Simulation summary

At the DFT (LDA) level, La6IrRhO14 [C2/m] (remark: doubtful: it includes the strain energy of another functional's geometry) shows an energy of mixing ΔE_mix (reference states: La3IrO7 and La3RhO7, both in space group Cmcm) of -2.615 meV/atom.

At the DFT-HSE06 level, lutetium at the palladium position in L12 VPd3 (substitution level 1/24) shows a N(E) within ~0.4 eV of EF of 0.303 states/eV per atom, a degree of spin polarisation around EF of 31.42 %, a net spin magnetic moment per cell of 16.16 Bohr magnetons and a largest atomic spin magnetic moment of 2.046 Bohr magnetons.

At the PET-OMat-S (machine-learned potential) level, MgPbSSe [P-6m2] (remark: without LO-TO splitting) shows a highest phonon wavenumber at q = 0 (without LO–TO splitting) of 338 1/cm.

According to DFT-r2SCAN, a neutral Al-on-Au antisite in Sr2AuAl [R3m] (52-atom cell) has a N(E) within ~0.4 eV of EF of 0.785 states/eV per atom.

According to DFT-r2SCAN, the YMoN3 (100) surface [Ama2] (film 3.7 angstroms in thickness) has a theoretical direct band gap of 1.632 eV.

According to PET-MAD-S 1.6 (machine-learned potential), the (010) surface of TlHgCl3 [Pnma] (6.4 Å film) has a surface energy per unit area of 0.15 J m⁻².

At the DFT-PBEsol level, Mo3Cr [Pm-3n] shows a N(E) within ~0.4 eV of EF of 0.771 states/eV per atom.

At the HSEsol+SOC level, a 2D sheet of silver(II) hexafluoroantimonate [P-1] (2-layer) shows a N(E) within ~0.2 eV of EF of 0.259 states/eV per atom.

At the DFT-HSE06 level, the MgHf2C (11-20) surface [R-3m] (film 6.5 angstroms in thickness) shows a work function of 3.29 eV.

At the PET-OMAD-S+D3(BJ) (machine-learned potential) level, bromine at the sulfur position in HfSTe [P21/m] (substitution level 1/8) shows a ΔE_sub of 0.29 eV.

At the optB86b-vdW level, the Ca2Zn3Al (010) surface [Cm] (film 8.9 angstroms in thickness) shows a N(E) within ~0.2 eV of EF of 0.641 states/eV per atom.

According to r2SCAN+SOC, the (001) surface of MoSi2 [Pnma] (12.5 Å film) has a work function of 3.70 eV. In the lab, MoSi2 (I4/mmm) shows a work function of 4.5 eV (approximate mid-value of reported values).

At the r2SCAN+D3(BJ) level, a neutral copper-on-palladium antisite (8-fold site) in Pd3AgCu2 [P4/mmm] (24-atom supercell, referenced to the pure elements) shows an E_f of 0.00 eV.

According to DFT-HSE06, CoAuSn2 [P-3m1] has a bulk modulus of 116 GPa.

At the WC level, the Zr6PdIn (100) surface [I4/mmm] (film 11.0 angstroms in thickness) shows a theoretical bandgap energy of 0.00 eV.

At the SevenNet-0 (machine-learned potential) level, BaSrMgGa2As4 [Cm] shows an enthalpy of formation of -0.76 eV atom⁻¹.